With HSE06, we obtain for the complex formed by an interstitial H atom and a substitutional S atom in diamond (C) (charge 0, spin 1/2, about Cs symmetry, nucleus: C with 3 C at 1.47 to 1.55 Å and 1 S at 1.71 Å, 1.71 Å from the atom with the most spin, mean of 2 alike) a ¹³C Fermi contact term a of 65.2 MHz, an axial component b of the carbon-13 hyperfine tensor (A∥ = a + 2b) of 7.47 MHz, an integrated spin magnetization in the atom's Voronoi volume of 0.081 electrons, a s-orbital spin population in the atom's PAW sphere of 0.009 electrons and a spin-up minus spin-down p occupation in the atom's PAW sphere of 0.032 electrons.